DFT results

When ordered Si0.5Ge0.5 [Pnnm, #58] is calculated with evGW@r2SCAN, the computed smallest direct gap is 1.075 eV.
We ran PBEsol on SrZrN2 [P4/nmm, #129] and found that its computed smallest direct gap is 1.171 eV.
We ran evGW0@r2SCAN on HfPb2GeO8 [Cmm2] (on the lattice of HfSn2GeO8) and found that its computed smallest direct gap is 2.207 eV.
We ran r2SCAN on BSi2As [I-42d, #122] (at 1.5 GPa) and found that its computed smallest direct gap is 0.244 eV.
When HgBe2SSe2 [P3m1] is calculated with HSE06, the computed smallest direct gap is 1.475 eV and the hole mass (harmonic mean over directions) is 0.411 m_e.
We ran HSE12s on CuPt-ordered GaAlAs2 [R3m] (+1.5% biaxial strain in the (0001) plane, other dimensions held) and found that its computed smallest direct gap is 1.525 eV.
When BaBSe3 [P1, #1] is calculated with PBEsol, the computed smallest direct gap is 1.352 eV.
When CsZn2BO3Cl2 [R32, #155] (-1.5% biaxial strain in the (0001) plane, other dimensions held) is calculated with RS-DDH, the computed smallest direct gap is 8.110 eV.